When Zn2SiO4 (willemite) is measured, the static permittivity is 6.6 (ceramic, millimeter-wave frequency). Zn2SiO4-IV was studied in r²SCAN, where its static relative permittivity equals 8.
Cu3AlSe4 [I-42m] was studied in Boltzmann equation in r2SCAN (remark: without scattering by electrons; metallic, and in good metals electrons carry most of the heat; the lattice part leaves out scattering by electrons, so may be too high), where its max/min LTC anisotropy at 300 K (DFT-r2SCAN + BTE) equals 1.01, its smallest principal value of the lattice thermal conductivity tensor at 300 K from the Boltzmann transport equation with r²SCAN equals 10.64 W/(m K), its isotropic average of the lattice thermal conductivity tensor at 300 K (Boltzmann transport, r2SCAN meta-GGA) equals 10.68 W/(m K) and its isotropically averaged lattice contribution to the thermal conductivity for a crystallite size of 20 nm at 300 K (DFT, r2SCAN) equals 2.49 W/(m K).
Within r2SCAN+rVV10, the (001) surface of Ba2SrSb2 [P21/c] (remark: perhaps lowered by a distortion) is found to have a γ_surf of 0.5 J/m^2.
antiperovskite Ca3SnO was studied in r²SCAN, where its phonon thermal conductivity κph in the direction where it is highest, from the Boltzmann equation with r2SCAN at 300 K equals 6.95 W/(m K).
Within r²SCAN, orthorhombic Pt5Cu2Ge [Cmmm, No. 65] is found to have a net magnetic moment μ of 0.0 μB per atom.
Within r²SCAN, palmierite-type Ba3Nb2O8 is found to have a highest Γ-point phonon frequency without LO–TO splitting of 856 cm⁻¹.
monoclinic MgHf4N5 [C2/m, No. 12] was studied in r²SCAN, where its phonon-limited resistivity at 300 K along the most conductive direction (r2SCAN) equals 18.98 μΩ cm, its resistivity anisotropy ρ_max/ρ_min (r2SCAN) equals 1.83, its ρph(77 K) from Ziman's formula with r2SCAN equals 3.20 μΩ cm, its relative temperature coefficient of the electron-phonon resistivity, d(ln ρ)/dT, at 300 K equals 0.416 % per K, its r2SCAN Drude scattering time τ at 300 K equals 5.7 fs and its r2SCAN plasma frequency equals 5.87 eV.
Within r2SCAN+rVV10, orthorhombic In2Ga3As3S3 [Pmm2, No. 25] is found to have a bulk modulus K of 46 GPa.
orthorhombic LaRhS3 [Pnma, No. 62] was studied in r2SCAN+rVV10, where its computed Eg (direct) equals 0.91 eV.
Within Boltzmann equation in r2SCAN, shirokshinite (KNaMg2Si4O10F2) is found to have a relative coherence contribution to the lattice thermal conductivity at 300 K (BTE, r2SCAN) of 9.72 %, a max/min LTC anisotropy at 300 K (DFT-r2SCAN + BTE) of 12.60, a smallest principal value of the lattice thermal conductivity tensor at 300 K from the Boltzmann transport equation with r²SCAN of 0.91 W/(m K), an average phonon linewidth-to-frequency ratio at 300 K from the Boltzmann transport equation with r2SCAN of 1.71 % and an isotropic average of the lattice thermal conductivity tensor at 300 K (Boltzmann transport, r2SCAN meta-GGA) of 7.95 W/(m K).
rhombohedral Mg2TeSe (11-20) [R3m, No. 160] was studied in r2SCAN+rVV10, where its VBM depth below vacuum equals 6.0 eV.
orthorhombic Y2AuSi3 [Fddd, No. 70] was studied in r²SCAN, where its ⟨ε2^inter⟩ (λ = 800–2500 nm) equals 17.1, its ⟨σ_abs⟩/V over the 700–1350 nm band for a small sphere in H₂O equals 4.5 μm² per μm³ and its ⟨σ_abs⟩/V over the 400–700 nm band for a small sphere in H₂O equals 13.6 μm² per μm³.